compound	system	functional	remark	result
In-Zn-O in the amorphous phase (In:Zn at. ratio 1:1)	Zn atom (bonded to 5 O; 3.85 Å from the defect) at an O vacancy holding one H (charge +1; as H on metal; the missing O was bonded to 1 In and 3 Zn; nearest metals Zn at 1.9 Å, In at 1.9 Å, Zn at 2.1 Å, Zn at 2.6 Å and Zn at 3.3 Å)	LAK on r2SCAN geometries	such values missed their lab check; a learned potential made the glass	C_Q(⁶⁷Zn) -18.6 MHz
amorphous InGaZnO4 (cooled at 270 K/ps)	Zn atom (bonded to 4 O; 3.92 Å from the defect) at an O vacancy holding one H (charge +1; as H on metal; the missing O was bonded to 1 In, 1 Ga and 2 Zn; nearest metals Ga at 1.9 Å, Zn at 2.4 Å, Zn at 2.5 Å, In at 2.8 Å and Ga at 3.3 Å)	HSE06 on r2SCAN geometries	such values missed their lab check; a learned potential made the glass	C_Q(⁶⁷Zn) -26.4 MHz
amorphous mixed oxide of indium, gallium and zinc in the atomic proportions 2:1:1	Zn atom (bonded to 5 O at 1.96 to 2.42 Å), defect-free, melt-quenched sample 4	HSE06 on r2SCAN geometries	such values missed their lab check; a learned potential made the glass	C_Q(⁶⁷Zn) 34.1 MHz
amorphous mixed oxide of indium, gallium and zinc in the atomic proportions 3:1:2	Zn atom (bonded to 5 O at 1.98 to 2.23 Å), defect-free, melt-quenched sample 3	LAK on r2SCAN geometries	such values missed their lab check; a learned potential made the glass	C_Q(⁶⁷Zn) 13.4 MHz
amorphous In-Ga-Zn oxide (In:Ga:Zn = 1:1:2)	Zn atom (bonded to 4 O; 3.91 Å from the defect) at an O vacancy holding one H (charge +1; as H on metal; the missing O was bonded to 1 In, 1 Ga and 2 Zn; nearest metals Zn at 1.9 Å, Ga at 1.9 Å, In at 2.2 Å, Zn at 2.4 Å and In at 3.4 Å)	r2SCAN meta-GGA	such values missed their lab check; a learned potential made the glass	C_Q(⁶⁷Zn) 17.4 MHz; quadrupolar asymmetry 0.66
In-Zn-O in the amorphous phase (In:Zn at. ratio 1:5)	Zn atom (bonded to 5 O at 1.95 to 2.38 Å), defect-free, melt-quenched sample 1	HSE06 on r2SCAN geometries	such values missed their lab check; a learned potential made the glass	C_Q(⁶⁷Zn) 23.5 MHz
amorphous mixed oxide of indium, gallium and zinc in the atomic proportions 1:3:6	Zn atom (bonded to 4 O at 1.86 to 2.46 Å), defect-free, melt-quenched sample 4	HSE06 on r2SCAN geometries	such values missed their lab check; a learned potential made the glass	C_Q(⁶⁷Zn) -40.6 MHz
amorphous In-Ga-Zn oxide (In:Ga:Zn = 5:1:6)	Zn atom (bonded to 4 O; 3.71 Å from the defect) at an O vacancy (charge +2; the missing O was bonded to 2 In and 1 Ga; nearest metals In at 2.2 Å, Ga at 2.5 Å, Zn at 3.2 Å, Zn at 3.3 Å and In at 3.3 Å)	LAK on r2SCAN geometries	such values missed their lab check; a learned potential made the glass; includes a lasting rearrangement of the glass	C_Q(⁶⁷Zn) 22.6 MHz
In-Zn-O in the amorphous phase (In:Zn at. ratio 1:3)	Zn atom (bonded to 4 O at 1.96 to 2.17 Å), defect-free, melt-quenched sample 4	HSE06 on r2SCAN geometries	such values missed their lab check; a learned potential made the glass	C_Q(⁶⁷Zn) 24.6 MHz
amorphous mixed oxide of indium, gallium and zinc in the atomic proportions 1:1:4	Zn atom (bonded to 3 O; to 4 O without the defect; 1.70 Å from the defect) at an O vacancy (charge 0; the missing O was bonded to 1 Ga and 2 Zn; nearest metals Ga at 1.5 Å, Zn at 1.7 Å, Zn at 1.7 Å, Zn at 3.4 Å and Zn at 3.4 Å)	LAK on r2SCAN geometries	such values missed their lab check; a learned potential made the glass	C_Q(⁶⁷Zn) -20.2 MHz
amorphous mixed oxide of indium, gallium and zinc in the atomic proportions 4:2:3	Zn atom (bonded to 5 O; 3.77 Å from the defect) at an O vacancy (charge +2; the missing O was bonded to 2 In and 2 Zn; nearest metals In at 2.2 Å, Zn at 2.3 Å, Zn at 2.4 Å, In at 2.5 Å and In at 3.4 Å)	LAK on r2SCAN geometries	such values missed their lab check; a learned potential made the glass; the sign means little, as η is near 1	C_Q(⁶⁷Zn) -13.1 MHz
amorphous In-Ga-Zn oxide (In:Ga:Zn = 3:1:1)	Zn atom (bonded to 4 O; to 5 O without the defect; 2.21 Å from the defect) at an O vacancy (charge +2; the missing O was bonded to 1 In and 3 Zn; nearest metals Zn at 2.2 Å, Zn at 2.6 Å, In at 2.7 Å, Zn at 2.7 Å and Zn at 3.3 Å)	HSE06 on r2SCAN geometries	such values missed their lab check; a learned potential made the glass	C_Q(⁶⁷Zn) 32.2 MHz